{"compound": "(101)-oriented α-cristobalite SiO2 with 4.9 single surface silanol groups per square nanometer", "system": "etch step H(g) → H (on the site's own Si), with the surface's Si-C parted (the first reaction of H• near the Si-O back bond of (*CH2)2(*O)SiF; CH2 in place of two of the site's O neighbours), in-plane cell area of 1.63 nm²", "method": "transition-state theory on HSE06-D3(BJ)//r2SCAN+rVV10 with a CCSD(T) cluster correction", "remark": "this method missed its lab check on barriers; another bond may react more easily; semilocal DFT tends to lower or remove radicals' barriers", "log₁₀[r(1 Torr, 25 °C)/s⁻¹] for reaction from the gas phase (r per free site)": -12.0, "log₁₀[r(1 Torr, 250 °C)/s⁻¹] for reaction from the gas phase (r per free site)": -4.8, "log₁₀[r(1 Torr, 600 °C)/s⁻¹] for reaction from the gas phase (r per free site)": -1.0}
{"compound": "(2×1) Ge(100) with one hydrogen atom chemisorbed on each atom of the surface dimers", "system": "etch step (*Ge)2(*GeH)Ge(CH3) + HCl(g) → (*Ge)2GeCl(CH3) + *GeH2 (HCl breaking the Ge-Ge dimer bond), in-plane cell area of 1.28 nm²", "method": "transition-state theory on r2SCAN+rVV10", "remark": "this method missed its lab check on barriers", "log₁₀[r(1 Torr, 25 °C)/s⁻¹] for reaction from the gas phase (r per free site)": -14.2, "log₁₀[r(1 Torr, 250 °C)/s⁻¹] for reaction from the gas phase (r per free site)": -6.7, "log₁₀[r(1 Torr, 600 °C)/s⁻¹] for reaction from the gas phase (r per free site)": -2.6, "base-10 logarithm of the first-order rate constant in s⁻¹ for reaction of the adsorbed reactant at 25 °C": -7.7, "base-10 logarithm of the first-order rate constant in s⁻¹ for reaction of the adsorbed reactant at 250 °C": 0.7}
{"compound": "Si(110) surface with each topmost Si atom bonded to one H atom", "system": "etch step (*Si)(*SiH)2SiI + HI(g) → (*SiH)2SiI2 + *SiH (HI breaking the Si-Si back bond), in-plane cell area of 1.25 nm²", "method": "transition-state theory on HSE06-D3(BJ)//r2SCAN+rVV10", "remark": "r2SCAN+rVV10 missed its lab check on barriers", "log₁₀[r(1 Torr, 25 °C)/s⁻¹] for reaction from the gas phase (r per free site)": -34.3, "log₁₀[r(1 Torr, 250 °C)/s⁻¹] for reaction from the gas phase (r per free site)": -18.2, "log₁₀[r(1 Torr, 600 °C)/s⁻¹] for reaction from the gas phase (r per free site)": -9.5, "base-10 logarithm of the first-order rate constant in s⁻¹ for reaction of the adsorbed reactant at 25 °C": -28.9, "base-10 logarithm of the first-order rate constant in s⁻¹ for reaction of the adsorbed reactant at 250 °C": -11.2, "base-10 logarithm of the first-order rate constant in s⁻¹ for reaction of the adsorbed reactant at 600 °C": -1.7}